compound & symmetry & case & functional & remark & result \\
\hline
W3Co3C & Fd-3m & - & r²SCAN & - & magnetic moment 0.71 μB/atom \\
O$_{20}$SiSr$_{19}$ & #4 & - & r²SCAN & - & magnetic moment 0.00 μB/atom \\
AlLiO$_4$Ti & #91 & - & r²SCAN & - & calculated density 3.61 g/cm3; energy above the convex hull of competing phases 39 meV/atom; crystal binding energy relative to isolated atoms 6.13 eV per atom \\
Pt$_{11}$Sn$_{12}$Te$_{12}$Zn & #1 & - & r2SCAN+rVV10 & - & bulk modulus B$_0$ 103 GPa \\
Al$_2$GeTa & #139 & - & r²SCAN & - & V/N 15.7 Å^3/atom \\
L12 MnPt$_3$ & - & (111) facet & r²SCAN & on (111), nearest to Pt & r2SCAN saddle-point energy for H$_2$S dissociation -0.65 eV; r2SCAN final-state (FS) energy of H$_2$S split into neighbouring adsorbates -1.29 eV \\
O$_{13}$Ru$_4$Tl$_4$ & #51 & - & r²SCAN & - & maximum local magnetic moment 1.14 μB; magnetic polarization J 0.00 T; spin polarization ratio at the Fermi energy (absolute value) 0.00 %; magnetic energy difference ΔE = E$_{other}$ − E$_{FM}$ (lowest-energy other order) -67 meV per magnetic atom \\
Ni$_{11}$P$_4$Ru & #1 & spin polarisation off & r²SCAN & - & theoretical E$_g$ 0.00 eV \\
CoGaLu & #62 & (201) facet & r²SCAN & - & work function φ 3.83 eV \\
TiPtGa & P63/mmc & (0001) surface & r²SCAN & on the second side of (0001), nearest to Pt and Ti & r2SCAN final-state (FS) energy of CH$_4$ split into neighbouring adsorbates 0.24 eV \\
AgCu$_4$Er & #216 & - & r²SCAN & 4f moments left out & magnetic moment 0.00 μB/atom \\
GeNbRh$_4$ & #123 & - & r²SCAN & - & V/N 14.3 Å^3/atom \\
InTa$_3$W$_2$ & #129 & - & r²SCAN & - & V/N 18.5 Å^3/atom \\
Be$_4$S$_5$Zn & #4 & - & r2SCAN, averaged at 300 K, over all directions & - & average effective mass of holes 1.09 m_0 \\
Li3Zn2SbO6 & C2/m & - & r2SCAN+rVV10 & - & magnetic moment 0.00 μB/atom \\
F$_6$GaTa & #206 & - & r²SCAN & - & V/N 16.2 Å^3/atom \\